First-principles data

orthorhombic MgSiN2 (Pna21), Hf substituting for Mg, 1 in 8 by DFT (LDA) (remark: doubtful: the moment doesn't fit the electron count, so bands are partly filled on this k-mesh) -> total spin moment per cell 1.846 μ_B, maximum site-projected spin moment 0.842 μ_B
Rh3Ga (Pm-3m), (311) surface, 11.4 Å film by BEEF-vdW -> WF 5.00 eV